URuB4 (Cmmm) | SevenNet-0 (machine-learned potential) | formation energy -0.58 eV per atom
Fe3PtNi2 (Cmmm) | GGA-PBEsol | formation energy -0.11 eV per atom
trigonal Mg2YAs2 (P-3m1) | GGA-PBEsol | formation energy -0.88 eV per atom
monoclinic La2Pd2AlGa3Ge2 (C2) | GGA-PBEsol (remark: doubtful: it relaxed to a cell whose proportions differ from the given one's by over 8%) | formation energy -0.75 eV per atom